Simulation summary

PBE0-D3(BJ)/SMD//B3LYP-D4 run on Ga–O bond scission in aqueous Ga(OH)2(H2O)-OGa(OH)2(H2O), a molecular model of Ga2O3, by H2O with the aid of NH3, 3 additional explicit water molecules, 1 M etchant, hydrolysis (remark: this method missed its lab check; the metal has fewer neighbors than in many solids, so may react far more easily than its film; the metal may hold too few waters; ωB97M-V's barriers on metals are below measured ones; forms with a further bridge, which can be much lower, were left out) finished: free energy of activation ΔG_act (25 °C, max. rise from reactants or any prior minimum) = 33.7 kJ mol⁻¹, common logarithm of the transition-state theory (TST) rate per bond per second in 1 molar etchant at 25 °C = 6.9
HSE06 on r2SCAN+rVV10 geometries run on zinc blende AlN co-doped with 16.7% Ca and 16.7% Si on the cation sites, no applied stress, one SQS realization with cell contents Al32Ca8Si8N48 (remark: not checked against measurements) finished: valence band edge relative to the wurtzite VBM, with levels aligned at the anions = -0.15 eV, conduction band minimum relative to that of the wurtzite phase, anion-aligned = -0.39 eV
r2SCAN on r2SCAN+rVV10 geometries run on SiO2 (amorphous, 4.1 surface OH per nm²), N atom (bonded to 2 C and Al, and to Si of the surface) of intact adsorbed Al(NMe2)3, surface coverage 0.69 nm⁻² (remark: one small patch, and a learned potential made the glass; the surface is metastable, as it has a lower form; at best metastable, as a reacted form is lower) finished: Q_Bader of N (ground state) = -1.51 e, net Bader charge of the core-ionized nitrogen atom, core-hole charge included = -1.33 e, Bader electrons gained by the adsorbate upon core-hole creation (overestimates the charge transfer) = 0.16
binary-encounter-Bethe (BEB) theory on Hartree-Fock orbitals with an ωB97M-V threshold run on gaseous ZnI2, name: zinc diiodide (remark: not checked against measurements) finished: peak value of the total electron ionisation cross-section Q_ion = 13.0 Å², E(σ_max) for electron-impact ionization = 56 eV
PBEsol ΔSCF on r2SCAN+rVV10 geometries run on pristine ruthenium (0001) substrate, surface Ru atom (bonded to H and 9 Ru; level with the adsorbate-free surface's top heavy atom; one of 4 alike) beside reacted SiH3 (split into SiH (on Ru) and 2 × H (on Ru)), surface coverage 0.99 nm⁻² (remark: its lab check passed, but had no case like this; other products may be lower) finished: binding energy Eb of the ruthenium 3d5/2 level with respect to the Fermi energy after calibration to one experimental line = 279.67 eV, Ru 3d5/2 BE shift from the substrate signal = -0.32 eV
r2SCAN + T-matrix and Boltzmann transport run on 3C-SiC in F-43m, no. 216, Ir atom occupying a C lattice site (Ir_C), net charge +1 per defect, number density 1 x 10^20/cm^3, scattering by free charge carriers excluded (remark: this method missed its lab check on dopants that give free carriers) finished: average defect scattering rate of 2 THz phonons from mass contrast alone = 4.5 ns⁻¹, average defect scattering rate of 3 THz phonons from mass contrast alone = 61 ns⁻¹, average defect scattering rate of 4 THz phonons from mass contrast alone = 830 ns⁻¹, average defect scattering rate of 6 THz phonons from mass contrast alone = 130 ns⁻¹, average defect scattering rate of 8 THz phonons from mass contrast alone = 65 ns⁻¹, average defect scattering rate of 12 THz phonons from mass contrast alone = 79 ns⁻¹
r2SCAN+rVV10 run on free-standing α-Al2O3(01-12) slab (corundum, R-3c) with 8 cation layers, Miller indices referred to a 4.8 × 4.8 × 13.0 Å cell, 2 H2O adsorbed per 24 Å² surface cell on each side (remark: this method missed its lab check) finished: surface energy σ (mean of both faces, relative to the crystal and free H2O at 0 K) = -0.27 J/m2, energy of adsorption on the initially bare film, per H2O (negative when energetically favoured) = -1.861 eV
PBEsol run on a 4-atom Pt cluster on bare MgO(100), lowest form found, unreacted with the surface (remark: the same calculation in r2SCAN+rVV10 missed its lab check; the program warned about an electronic state) finished: average energy per atom needed to remove all atoms of the cluster from the surface to vacuum as free atoms = 4.18 eV
rev-vdW-DF2//r2SCAN+rVV10 run on Si(100)-(2×1), with one F on each dimer atom, etch step (*Si)2(*SiF)Si• + FNO(g) → (*Si)2(*SiF)SiF + NO(g) (the dangling bond taking F from FNO), 1.18 nm² cell (remark: r2SCAN+rVV10 missed its lab check on barriers; no saddle was found; other bonds change too; semilocal DFT tends to lower or remove radicals' barriers) finished: overall activation energy (maximum energy rise from any state to any later state, desorption included) = 1.07 eV
r2SCAN + Boltzmann transport with a constant relaxation time run on TaSn2 in Fddd, no. 70, r²SCAN geometry, a < b < c setting (remark: this method missed its lab check on Hall coefficients for a constant mean free path) finished: ordinary low-field Hall coefficient RH for B ∥ a at 295 K (negative for electrons) = -5.33 ×10⁻¹⁰ m³/C, initial slope dρ_H/dB of the ordinary Hall resistivity for B ∥ b at 295 K (negative if electron-like) = -3.89 ×10⁻¹⁰ m³/C, normal Hall coefficient at 295 K in a weak magnetic field parallel to c (negative for n-type conduction) = 1.82 ×10⁻¹⁰ m³/C, ordinary RH at 295 K (low-field limit, directional average, negative if electron-like) = -2.46 ×10⁻¹⁰ m³/C
r2SCAN-D4//PBE0-D3(BJ) run on the gas-phase reaction GaCl → Ga + Cl (remark: not checked against measurements) finished: enthalpy of bond dissociation at 298 K = 465.5 kJ mol⁻¹
rev-vdW-DF2 run on RhCl(CO)2 adsorbed on Rh(111) with an Cl precoverage of 3.0 nm⁻², in-plane cell area 1.01 nm² finished: total net Bader charge summed over the adsorbate atoms = -0.52 e, ΔΦ_ads = 0.32 eV, largest harmonic frequency of the adsorbed species = 1814 cm^-1
RPBE//rev-vdW-DF2 run on Al(dmap) adsorbed on Al-terminated θ-CuAl2(001) precovered with 2.7 dmap per nm², 1.83 nm² cell, dmap: 1-dimethylamino-2-propoxide (remark: the same calculation in rev-vdW-DF2 missed its lab check on clean surfaces; the surface itself rearranges; the search may have missed a lower arrangement of the layer) finished: E_f [Al(s)/CH4(g)/H2O(g)/NH3(g)/H2(g) references] = 6.31 eV
HSE06 + Boltzmann transport with a constant mean free path run on V2GaC MAX phase, geometry optimized at the r²SCAN level (remark: not checked against measurements) finished: [ρ(B) − ρ(0)]/ρ(0) (orbital, B ⊥ J, mean of three axes, Bλ = 100 T nm) = 0.97 %, [ρ(B) − ρ(0)]/ρ(0) (orbital, B ⊥ J, mean of three axes, Bλ = 1000 T nm) = 25 %, orbital Δρ/ρ (B ∥ I, three-axis average, Bℓ = 100 T nm) = 0.41 %, orbital Δρ/ρ (B ∥ I, three-axis average, Bℓ = 1000 T nm) = 11 %
B2GP-PLYP-D3(BJ)//ωB97X-D3(BJ) run on the gas-phase ion-pair formation e⁻ + NiCl2(AsH3) → NiCl(AsH3)⁺ + Cl⁻ + e⁻ (remark: not checked against measurements) finished: reaction threshold energy from thermochemistry at 0 K = 7.64 eV
LDA run on w-AlN:Yb with Yb at 8.33% of cation sites, no applied stress, one SQS realization with cell contents Al44Yb4N48 (remark: not checked against measurements) finished: unit-cell parameter a = 3.143 Å, cell parameter c = 4.977 Å
HISS run on hexagonal La2O3, Mn atom occupying a La lattice site (Mn_La), total spin moment of 4 μB in the 0 charge state and 5 μB in the -1 charge state finished: mass-weighted atomic displacement between the relaxed 0 and -1 charge states = 8.91 amu^½ Å, max. atomic displacement, 0/-1 = 0.82 Å
PBE0-D3(BJ) run on gas-phase reaction SiH3(NMe2) + HF → SiH2F(NMe2) + H2 finished: ΔH_298K for the reaction = -134.3 kJ mol⁻¹, ΔrS(298 K, 1 bar) = -28 J/(mol K)
RPBE//rev-vdW-DF2 run on SiN(C(CH3)(NCH3))(CH3) adsorbed on Co(0001) (remark: the same calculation in rev-vdW-DF2 missed its lab check) finished: formation energy with CH4(g), NH3(g), SiH4(g) and H2(g) as reference species = 4.72 eV
r2SCAN+rVV10 run on HfO2 in space group Pca2₁ (No. 29), (001) layer biaxially strained by 0% finished: V per cation = 33.10 Å^3, mean polar displacement of the anions from their fluorite sites = 0.287 Å, mean in-plane stress (tensile positive) = 0.1 GPa
ωB97M-V/SMD//B3LYP-D4 run on first transition state in the aqueous cleavage of the Hf-O bond of Hf(OH)3-OY(OH)2(H2O) (a cluster model of doped or mixed HfO2) by HF with H3O⁺, 3 further explicit waters, etchant at 1 mol/L, its parts already together, a path on which the metal first binds the new group; at this point: Hf-F forms finished: WBI(Hf–O_leaving) = 0.59, IAO charge on the central Hf atom = 1.82 e, q_IAO(leaving O) = -0.81 e, Wiberg bond order (WBO) of the forming hafnium–fluorine bond = 0.07
transition-state theory on PBE0-D3(BJ) run on gas-phase reaction AsH2(OiPr) → AsH + iPrOH (remark: not checked against measurements; the products need a change of spin) finished: log10[k∞(200 °C)/s⁻¹] = -9.2, log10[k∞(300 °C)/s⁻¹] = -5.3, log10[k∞(400 °C)/s⁻¹] = -2.5
ωB97M-V/SMD//B3LYP-D4 with no outer waters run on aqueous conversion of [Al(C6H4O2)2(H2O)2]⁻ (octahedral, singlet, ligand bound by 4 phenolic O) to [Al(C6H4O2)(C6H5O2)(OH)]⁻ (tetrahedral, singlet, ligand bound by 3 phenolic O, protonated at phenolic O), balanced by liquid water; ligand, in any protonation state: catecholate (remark: not checked against measurements) finished: standard Gibbs energy change at 25 °C = 11.7 kJ mol⁻¹
RPBE ΔSCF on r2SCAN+rVV10 geometries run on pristine CoSi2(111) terminated by a complete Si–Co–Si triple layer, C atom (in C4CoO4; bonded to O and Co; C-O 1.14 Å, C-Co 1.79 Å; one of 2 alike) of reacted Co2(CO)8 (split into 2 × C4CoO4 (on Co and Si)), surface coverage 0.91 nm⁻² (remark: its lab check passed, but had no case like this; other products may be lower) finished: binding energy Eb of the carbon 1s level with respect to the Fermi energy after calibration to one experimental line = 285.97 eV
B2GP-PLYP-D3(BJ)//ωB97X-D3(BJ) run on gaseous CH2FCH=CH2, name: 3-fluoropropene (remark: not checked against measurements; the ion is at best metastable) finished: AEA to a weakly bound anionic complex of fragments = -0.18 eV, anion VDE (anion is a weakly bound complex of fragments) = 3.27 eV
HSE06-D3//r2SCAN+rVV10 run on WCl5 adsorbed on the β-Si3N4(0001) surface bearing 6.0 F and 6.0 NH groups per nm², associative (non-dissociative) adsorption at 0.67 nm⁻² (remark: not checked against measurements) finished: adsorption energy E_ads (negative = exothermic) = -0.78 eV
r2SCAN run on amorphous ternary oxide containing indium and zinc in a mole ratio of 1 to 2, Zn atom (bonded to 4 O; 2.44 Å from the defect) at an O vacancy holding two H (charge +2; as one H on metal and a hydroxyl; the missing O was bonded to 2 In and 2 Zn; nearest metals Zn at 2.0 Å, In at 2.1 Å, In at 2.6 Å, Zn at 3.0 Å and Zn at 3.0 Å) (remark: such values missed their lab check; a learned potential made the glass) finished: ⁶⁷Zn quadrupole coupling constant (C_Q) = 20.7 MHz, EFG tensor asymmetry = 0.67
LDA on rescaled PBEsol geometries run on W in Im-3m, (6 5 -1) surface, unreconstructed, vicinal to (110) (remark: not checked against measurements) finished: workfunction = 4.92 eV
RPBE//rev-vdW-DF2 run on Mo(C2H5)F2 adsorbed on Mo(110) (remark: the same calculation in rev-vdW-DF2 missed its lab check) finished: ΔEf [Mo(s), CH4(g), HF(g), H2(g) reference] = 0.32 eV
LC-ωPBE-D3(BJ)/SMD//B3LYP-D4 run on the aqueous cleavage of the Si-O bond of SiF3-OSiH3 (a cluster model of SiO2) by water (helped by F⁻), 3 further explicit waters, etchant at 1 mol/L, associative path (remark: this method missed its lab check; the change with temperature is unreliable) finished: common logarithm of the transition-state theory (TST) rate per bond per second in 1 molar etchant at 80 °C = 4.4
LDA run on zinc-doped Hf0.5Zr0.5O2 in the polar Pca2_1 phase, Zn on 3.12% of cation sites with compensating V_O on 1.56% of O sites, coherently strained (111) film, 0% biaxial, disorder represented by one Zr16Hf15ZnO63 quasirandom cell, single ferroelectric domain, 1-axis long, 3-axis parallel to the fluorite-referenced polarization (remark: not checked against measurements) finished: piezoelectric charge constant d33,f of a clamped film, perpendicular to the film plane = -1.51 pm/V
PBEsol ΔSCF on r2SCAN+rVV10 geometries run on gaseous triethylamine (NEt3), C atom (bonded to 3 H and C; one of 3 alike), isolated molecule finished: C 1s CEBE (vs. vacuum, calibrated to one measured line) = 290.40 eV, C 1s CLS relative to C coordinated to 4 H in an isolated CH4 molecule = -0.44 eV